DFT results

- Li5TaO5 in C2/m, C on O's site, site 2d at 0 0.5 0.5, in the growth that favours it most: r²SCAN with HSE06 band edges (remark: further charges may be stable) formation energy with Fermi level in mid gap 3.72 eV
- AgCoTe4 in C2/m, no. 12, (20-1) facet, top layer a half layer of Te, then Ag and, on the other side, top layer a half layer of Te, then Te and Co: r²SCAN+rVV10 mean surface energy 0.63 J/m², mean tensile surface stress averaged over directions 1.1 N/m
- TiAs2O7 in C2/c, no. 15, Al_Ti: HSE06 (remark: further charges may be stable) transition level above valence band (0/-1) 0.80 eV, transition level below conduction band (0/-1) 3.78 eV
- Zr6MnGe2 in P-62m, no. 189, (0001) facet, top layer Zr3Mn, then Zr3Ge2: r2SCAN work function 3.48 eV
- Tl2MnBr2Cl2 in C2/m, no. 12: r²SCAN+U+rVV10 net moment 0.00 μB per atom
- NaZnPO4 in P21/c, Li on Zn's site: r²SCAN with HSE06 band edges (remark: further charges may be stable) emission width at 300 K (electron capture at charge 0) 0.84 eV
- BaAl4O7 in Pmn21, no. 31, H_i: r²SCAN with HSE06 band edges (remark: further charges may be stable) transition level above valence band (+1/-1) 4.42 eV, transition level below conduction band (+1/-1) 1.64 eV
- YV0.25As0.75O4 in I41/amd, no. 141, randomly mixed alloy: HSE06 calculated band gap 5.24 eV
- LiCuO in I4/mmm, no. 139, C_O: r²SCAN with HSE06 band edges transition level above valence band (0/-1) 1.28 eV, transition level below conduction band (0/-1) 1.01 eV
- Sc2Mg3Cu2 in Cmmm, neutral Cu vacancy, Cu-rich: r2SCAN defect formation energy 1.27 eV
- θ-Al2O3 in C2/m, no. 12, zinc hopping between interstitial positions, doubly positive: r2SCAN migration barrier (along [0 1 0]) 0.88 eV, upper bound on the migration barrier (within the (2 0 -1) plane) 1.59 eV, upper bound on the migration barrier (in all three dimensions) 2.05 eV
- LaTe2 in P4/nmm, (100) surface, ending in LaTe2 over LaTe2: r²SCAN+rVV10 outer atoms move out from slab middle (La) -0.33 Å